Calculated properties

Q: What does LDA give for rhombohedral lanthanum tristannide in R3̄m?
A: The total magnetic moment per atom is 0.00 μB/atom.

Task: estimate the r²SCAN result for cubic TcTa in Pm3̄m.
Answer: total magnetic moment per atom 0.00 μB/atom

Q: What does r2SCAN+rVV10 give for monoclinic diphosphorus trioxide in P2₁/c?
A: The total magnetic moment per atom is 0.00 μB/atom.

Task: estimate the PBEsol result for orthorhombic InNi₂P in Pmmn.
Answer: total magnetic moment per atom 0.00 μB/atom

Task: estimate the r2SCAN+rVV10 result for orthorhombic PbKSb in Pnma.
Answer: total magnetic moment per atom 0.00 μB/atom

Task: estimate the r²SCAN result for tetragonal Be₂Si₅N₈ in P4̄2m.
Answer: total magnetic moment per atom 0.00 μB/atom

Task: estimate the r²SCAN result for Ca4GeSi in Cmmm.
Answer: total magnetic moment per atom 0.00 μB/atom

Task: estimate the r2SCAN+rVV10 result for BiScSe in P4/nmm.
Answer: total magnetic moment per atom 0.00 μB/atom

Task: estimate the HSEsol result for cubic GaInF₆ in Fm3̄m.
Answer: total magnetic moment per atom 0.00 μB/atom

Q: What does r2SCAN+U give for NbVO5 in P21/c?
A: The total magnetic moment per atom is 0.00 μB/atom.

Q: What does r²SCAN give for Hf4InGaC2 in Pmma?
A: The total magnetic moment per atom is 0.00 μB/atom.

Task: estimate the r²SCAN result for In2BiTe in R-3m.
Answer: total magnetic moment per atom 0.00 μB/atom

Q: What does r²SCAN give for monoclinic VCsN₂ in C2/c?
A: The total magnetic moment per atom is 0.00 μB/atom.

Task: estimate the r2SCAN+rVV10 result for Na3AsTe3 in P213.
Answer: total magnetic moment per atom 0.00 μB/atom

Q: What does r2SCAN+U give for orthorhombic MoAlO₄ in Cmmm?
A: The total magnetic moment per atom is 0.00 μB/atom.

Task: estimate the r²SCAN result for tetragonal Zn₂CdAs₂ in I4₁/acd.
Answer: total magnetic moment per atom 0.00 μB/atom

Task: estimate the r²SCAN result for cubic GaIrFeTi in F4̄3m.
Answer: total magnetic moment per atom 0.00 μB/atom

Q: What does r2SCANh give for monoclinic aluminum orthoborate in P2₁/c?
A: The total magnetic moment per atom is 0.00 μB/atom.

Task: estimate the r2SCAN+U result for Mn15FeO32(NO2) in P1.
Answer: total magnetic moment per atom 0.00 μB/atom

Q: What does r²SCAN give for hexagonal Sc₂SeS in P6̄m2?
A: The total magnetic moment per atom is 0.00 μB/atom.

Task: estimate the PBEsol result for TlCd4O5 in I4/m.
Answer: total magnetic moment per atom 0.00 μB/atom

Task: estimate the r2SCAN+rVV10 result for tetragonal InCo₂Nb₂Sb in P4̄m2.
Answer: total magnetic moment per atom 0.00 μB/atom

Q: What does r²SCAN give for rhombohedral ScYK₂O₄ in R3̄m?
A: The total magnetic moment per atom is 0.00 μB/atom.

Task: estimate the r2SCAN+rVV10 result for orthorhombic PbSrBaRaTe₄ in Pmma.
Answer: total magnetic moment per atom 0.00 μB/atom